Simulation summary

Crystal & System & Theory & Remark & Result \\
\hline
single water molecule incorporated molecularly or as two hydroxyl groups in amorphous indium gallium zinc oxide (In:Ga:Zn = 1:3:6) & at a site beside a void where it rests at charge 0 as two hydroxyls, with O bonded to Zn at 1.93 Å, Zn at 1.93 Å, and O bonded to Ga at 1.86 Å, Zn at 1.92 Å, Fermi level at the conduction band minimum, against water vapour & HISS & a learned potential made the glass; not checked against measurements, and a related check on crystals missed; without dispersion; one site in one model; includes a lasting rearrangement of the glass & defect formation energy, q = 0 -2.01 eV \\
BBB adsorbed on Ru(10-15) & - & r2SCAN+rVV10//rev-vdW-DF2 & the same calculation in rev-vdW-DF2 missed its lab check & formation energy with BH$_3$(g) and H$_2$(g) as reference states -5.17 eV \\
chlorine incorporated in place of oxygen in a low-density amorphous InGaZnO$_4$ network (mass density 5.24 g/cm³) & threefold O site in the pristine host with Ga at 1.82 Å and In at 2.15 and 2.19 Å, E$_F$ = E$_C$, ½Cl$_2$ and ½O$_2$ as references & r2SCAN meta-GGA & a learned potential made the glass; not checked against measurements; one site in one model; in a larger cell the conduction band may take its electrons; includes a lasting rearrangement of the glass & defect formation energy, q = -1 2.31 eV \\
CHCHCHCHCHCO adsorbed on the Rh (111) facet & - & optB88-vdW//rev-vdW-DF2 & the same calculation in rev-vdW-DF2 missed its lab check & E$_{form}$ (ref. CH$_4$(g), H$_2$O(g), H$_2$(g)) 5.41 eV \\
IrF adsorbed on H-precovered Ir(211) with 5.5 H atoms per nm² & supercell area of 1.09 nm² & r2SCAN+rVV10//rev-vdW-DF2 & the same calculation in rev-vdW-DF2 missed its lab check on clean surfaces & E$_{form}$ (ref. Ir(s), HF(g), H$_2$(g)) 0.28 eV; change in E$_{ads}$ with respect to the pristine surface (positive = less strongly bound) 0.63 eV \\
CH$_2$CCC adsorbed on the (111) face of NiSi terminated by both nickel and silicon and already bearing 13.0 silicon adatoms per square nanometer & supercell area of 1.16 nm² & rev-vdW-DF2 & this method missed its lab check on clean surfaces; the surface itself rearranges & formation energy with CH$_4$(g) and H$_2$(g) as reference states 6.08 eV; change in E$_{ads}$ with respect to the pristine surface (positive = less strongly bound) 1.13 eV \\
Mo(C2H5)F adsorbed on Mo(110) & - & r2SCAN+rVV10//rev-vdW-DF2 & the same calculation in rev-vdW-DF2 missed its lab check & formation energy relative to Mo(s), CH$_4$(g), HF(g) and H$_2$(g) -0.01 eV \\
Al(dmap)(CH3) adsorbed on Ni(111) & dmap: 1-dimethylamino-2-propoxide & rev-vdW-DF2 & this method missed its lab check & E$_f$ [Al(s)/CH$_4$(g)/H$_2$O(g)/NH$_3$(g)/H$_2$(g) references] 1.83 eV \\
cyclo[C(CH$_3$)(SiH)CHCHCHCH] in the adsorbed state on the (210) facet of HfSi terminated by silicon (Miller indices for b < c < a) & - & RPBE//rev-vdW-DF2 & the same calculation in rev-vdW-DF2 missed its lab check & E$_{form}$ (ref. CH$_4$(g), SiH$_4$(g), H$_2$(g)) 7.26 eV \\
TiBr$_2$(ads) on the mixed Si–Ti termination of C54-TiSi$_2$(131) (unit cell edges a < b < c) & - & optB88-vdW//rev-vdW-DF2 & the same calculation in rev-vdW-DF2 missed its lab check & E$_{form}$ (ref. Ti(s), HBr(g), H$_2$(g)) -5.46 eV \\
an O vacancy in amorphous In-Ga-Zn oxide (In:Ga:Zn = 4:2:3) & mean over sites, Fermi level at the conduction band minimum, against ½O2 & HSE06 (relaxed in HSE06) & a learned potential made the glass; not checked against measurements; some of its traps are shallow in r2SCAN, and may ionise in a larger cell & defect formation energy, q = 0 3.43 eV \\
cyclo[C(CHCH$_2$)CHCHCHCH](ads) on IrAl(110), Al/Ir-terminated & - & r2SCAN+rVV10//rev-vdW-DF2 & the same calculation in rev-vdW-DF2 missed its lab check & formation energy with CH$_4$(g) and H$_2$(g) as reference states 6.74 eV \\